Calculated properties

When Ba3CaMoO7 in P21/m is calculated with r2SCAN with independent particles and HSE06's gap, at 589 nm, the birefringence at 589 nm, if that lies below the direct gap is 0.030 and the refractive index at 589 nm, if that lies below the direct gap is 2.19.
We ran r2SCAN+rVV10 with independent particles and HSE06's gap, at 589 nm on KAuSnS4 in P-1 and found that its birefringence at 589 nm, if that lies below the direct gap is 0.908 and its refractive index at 589 nm, if that lies below the direct gap is 2.46.
We ran r2SCAN+rVV10 with independent particles and HSE06's gap, at 589 nm on GaSbO4 in Cmmm and found that its birefringence at 589 nm, if that lies below the direct gap is 0.088 and its refractive index at 589 nm, if that lies below the direct gap is 1.97.